DFT results

Task: estimate the optB88-vdW//rev-vdW-DF2 result for the reaction Rh(EtCp)(CO)2* → Rh(CO)2* + (EtCp)* on Rh(111) precovered with 7.6 CO per nm² (surface cell area 1.57 nm²) (remark: the same calculation in rev-vdW-DF2 missed its lab check on clean surfaces' barriers; any barrier to entering the layer is left out; only an estimate, as no saddle converged).
Answer: ETS relative to the gas-phase reactant -0.22 eV

Task: estimate the rev-vdW-DF2 result for *CH3CH(CH3)OH → *CH3CH(CH3)O + *H on Ru(0001) predosed with chlorine to 5.9 atoms nm⁻² (surface cell area 1.02 nm²) (remark: this method missed its lab check on clean surfaces' barriers; any barrier to entering the layer is left out).
Answer: ETS relative to the gas-phase reactant 0.00 eV

Q: What does rev-vdW-DF2 give for the surface reaction Si2H6_ad → SiH3SiH2_ad + H_ad on Si-terminated MoSi2(112) (tetragonal phase) in the presence of 5.6 coadsorbed I per nm² (surface cell area 1.24 nm²) (remark: this method missed its lab check on clean surfaces' barriers; the barrier may be far too high, as the path may not begin at the reactant's lowest pose; the surface itself rearranges; the layer rearranges into a higher form than its reference, and a lower one may exist; the search may have missed a lower arrangement of the layer)?
A: The ETS relative to the gas-phase reactant is 0.40 eV and the ΔETS relative to the clean surface (gas-phase reference for both) is 0.37 eV.

Task: estimate the RPBE//rev-vdW-DF2 result for the reaction Ni(dmap)2* → Ni(dmap)* + dmap* on Ni/Si-terminated NiSi(111) precovered with 3.9 I per nm² (1.54 nm² cell, dmap: 1-dimethylamino-2-propoxide) (remark: any barrier to entering the layer is left out).
Answer: ETS relative to the gas-phase reactant -0.76 eV

Task: estimate the RPBE//rev-vdW-DF2 result for the fragmentation of surface-bound SiH(CH3)3 into surface-bound SiH(CH3)2 and CH3 on the (111) face of iridium initially covered by 7.8 CH3/nm² (surface cell area 1.03 nm²) (remark: only an estimate, as no saddle converged).
Answer: ETS relative to the gas-phase reactant 3.86 eV and ΔETS relative to the clean surface (gas-phase reference for both) 2.15 eV

Task: estimate the r²SCAN+rVV10//rev-vdW-DF2 result for the splitting of surface-bound Si3H8 into surface-bound SiH3SiH2SiH2 and one hydrogen adatom on the Si termination of C54-TiSi2(111) precovered with N(CH3)2 at an areal density of 3.7 nm⁻² (surface cell area 1.36 nm²) (remark: the same calculation in rev-vdW-DF2 missed its lab check on clean surfaces' barriers; the surface itself rearranges; the layer rearranges into a higher form than its reference, and a lower one may exist; any barrier to entering the layer is left out).
Answer: ETS relative to the gas-phase reactant 0.62 eV

Task: estimate the rev-vdW-DF2 result for the reaction CH3CH2I* → CH2CH2I* + H* on Mo(110) precovered with 1.7 PhEt per nm² (1.75 nm² cell, PhEt: ethylbenzene) (remark: this method missed its lab check on clean surfaces' barriers; the layer rearranges into a higher form than its reference, and a lower one may exist; the search may have missed a lower arrangement of the layer; any barrier to entering the layer is left out; the saddle is mainly another motion than the bond's breaking; a reactant or product has no intact minimum; further bonds break past the saddle).
Answer: ETS relative to the gas-phase reactant -1.03 eV

Task: estimate the optB88-vdW//rev-vdW-DF2 result for the reaction SiH2Cl2* → SiHCl2* + H* on Co/Si-terminated CoSi(100) precovered with 2.6 acac per nm² (1.56 nm² cell, acac: acetylacetonate) (remark: the same calculation in rev-vdW-DF2 missed its lab check on clean surfaces' barriers; any barrier to entering the layer is left out).
Answer: ETS relative to the gas-phase reactant -0.29 eV

Task: estimate the rev-vdW-DF2 result for the reaction ScCp2Cl* → ScCp2* + Cl* on Al/Sc-terminated Al3Sc(111) precovered with 2.5 (Cp) per nm² (surface cell area 2.03 nm²) (remark: this method missed its lab check on clean surfaces' barriers; the surface itself rearranges; any barrier to entering the layer is left out).
Answer: ETS relative to the gas-phase reactant -0.16 eV

Q: What does r²SCAN+rVV10//rev-vdW-DF2 give for the reaction Al(CH3)2Cl* → Al(CH3)2* + Cl* on Al-terminated γ-TiAl(110) precovered with 17.5 Al per nm² (surface cell area 1.37 nm²) (remark: the same calculation in rev-vdW-DF2 missed its lab check on clean surfaces' barriers; the slab's lower magnetic state isn't used)?
A: The ETS relative to the gas-phase reactant is -0.81 eV and the ΔETS relative to the clean surface (gas-phase reference for both) is 0.43 eV.

Q: What does RPBE//rev-vdW-DF2 give for the reaction Ru(EtCp)2* → Ru(EtCp)* + (EtCp)* on Al-terminated RuAl(100) precovered with 1.2 (EtCp) per nm² (surface cell area 1.61 nm²) (remark: the barrier may be too high, as the path starts above the reactants' lowest state; the layer rearranges into a higher form than its reference, and a lower one may exist; the search may have missed a lower arrangement of the layer; the saddle is mainly another motion than the bond's breaking)?
A: The ETS relative to the gas-phase reactant is 3.73 eV.